Computed values

An O atom (bonded to 1 Ga and 2 Zn; 2.00 Å from the defect) at interstitial H (charge +1; as a hydroxyl; nearest metals Ga at 2.5 Å, Ga at 2.6 Å, In at 2.6 Å, Ga at 2.9 Å and Zn at 3.1 Å) in non-crystalline InGaZnO4 was studied in HSE06 on r2SCAN geometries (remark: such values missed their lab check; a learned potential made the glass), where its ¹⁷O quadrupolar coupling constant C_Q equals 4.36 MHz.